* amorphous phase of Hf2Si2O5N2, reaction Si-O + HCl → Si-Cl + H-O of one molecule with one Si-O bond, at one 1.6 Å bond picked for a low transition state and for a low product, with the attacked Si bonded to 3 O and 1 N, and the leaving O to 1 Si and 1 Hf at an angle of 137° to the bond: r²SCAN+rVV10 (remark: a learned potential made the glass; the attacked bond doesn't fully break; a higher saddle may lie on the way) zero-point correction to the transition-state energy (relative to the free gas and the empty glass) 0.02 eV